{"formula": "ScHfN", "sg": "P3m1", "xc": "PBEsol", "mean density of states in a window of roughly ±0.2 eV centred on EF [states/eV per atom]": 0.689, "mean carrier speed at the Fermi energy [10⁵ m/s]": 2.714, "Voigt–Reuss–Hill shear modulus [GPa]": 41.34, "modulus of elasticity (Hill average) [GPa]": 112.4, "elastic modulus C11 [GPa]": 290.8, "elastic modulus C12 [GPa]": 48.63}
{"formula": "RbTlI2", "sg": "R3m, #160", "xc": "TASK", "calculated energy gap [eV]": 4.94}
{"formula": "LaSc2Ga2", "sg": "I4/mmm", "case": "(100) surface, 8.8 Å film", "xc": "rMS-RPBEl", "remark": "doubtful: it includes the strain energy of another functional's geometry", "E_surf [J/m^2]": 1.19}
{"formula": "Ir2Rh", "sg": "I4/mmm, #139", "case": "(1 0 0) surface plane, 5.4 Å thin film", "xc": "PBEsol", "mean density of states in a window of roughly ±0.2 eV centred on EF [states/eV per atom]": 1.915}
{"formula": "Pd7Al", "sg": "Fm-3m, #225", "case": "neutral Pd vacancy (VPd) (next to 2 Al and 10 Pd), Al-rich limit, 32-atom supercell", "xc": "MACE-MPA-0 (machine-learned potential)", "formation enthalpy [eV]": 0.90}
{"formula": "La6Ru2Zn", "sg": "C2/m, #12", "case": "(0 1 0) surface plane, 5.2 Å thin film", "xc": "HSE06", "E_vac − EF [eV]": 2.56}
{"formula": "YZrCo2", "sg": "P4/mmm, #123", "case": "Ca atom occupying an Y lattice site (CaY), 1 out of 8", "xc": "r2SCAN", "unit cell dimension a [Å]": 3.273, "cell length c [Å]": 6.661, "average distance from the impurity site to the 14 nearest atoms [Å]": 3.119, "lattice volume change on a per-atom basis [%]": -0.091}
{"formula": "BaAgSn", "sg": "P213, #198", "xc": "PBEsol", "Hill-averaged Poisson ratio": 0.392, "aggregate compressional wave velocity VP [km/s]": 2.936, "vt (polycrystal) [km/s]": 1.239, "θD from the mean sound velocity [K]": 131.6}
{"formula": "VNi5", "sg": "C2/m, #12", "case": "(1 1 0) surface plane, 12.5 Å thin film", "xc": "r2SCAN", "nearest-neighbor distance averaged over all atoms [Å]": 2.412, "film thickness (nucleus to nucleus) [Å]": 11.32, "shortest interatomic contact [Å]": 2.368}
{"formula": "ZrI2Cl", "sg": "Amm2, #38", "case": "F atom occupying a Cl lattice site (FCl), 12.5% F substitution", "xc": "rVV10", "mean density of states in a window of roughly ±0.4 eV centred on EF [states/eV per atom]": 0.587}
{"formula": "AlSeO4F", "sg": "P-1, #2", "case": "neutral Al-on-Se antisite defect (AlSe), 28-atom host supercell", "xc": "HISS", "calculated maximum bandgap in the neighbourhood of the Fermi energy [eV]": 2.384, "calculated highest occupied to lowest unoccupied eigenvalue gap [eV]": 1.984, "net spin magnetisation per cell [μ_B]": 3, "largest on-site spin moment [μ_B]": 0.763}
{"formula": "Nb3MnS6", "sg": "P6322, #182", "xc": "PBEsol", "mean density of states in a window of roughly ±0.4 eV centred on EF [states/eV per atom]": 0.363, "spin polarization ratio near the Fermi energy [%]": 52.23, "largest on-site spin moment [μ_B]": 3.545}
{"formula": "YNbO4", "sg": "P2/c", "xc": "PBEsol", "shortest interatomic contact [Å]": 1.857}
{"formula": "CsCl-type PdIn", "case": "Fe atom occupying a Pd lattice site (FePd), 12.5% Fe substitution", "xc": "PBEsol+DMFT", "maximum long-time d-shell magnetic moment in the paramagnetic phase [μ_B]": 1.734, "largest instantaneous d-shell moment m_inst [μ_B]": 2.153}
{"formula": "Hf3ZrS6Se2", "sg": "Pm, #6", "case": "neutral native S interstitial (S_i), 24-atom host supercell", "xc": "HSEsol", "calculated maximum bandgap in the neighbourhood of the Fermi energy [eV]": 1.387, "calculated highest occupied to lowest unoccupied eigenvalue gap [eV]": 1.387}
{"formula": "InAl2Sb3", "sg": "Cc, #9", "case": "(0 1 0) surface plane, 13.3 Å thin film", "xc": "r2SCAN+D3(BJ)", "E_surf [J/m^2]": 0.67}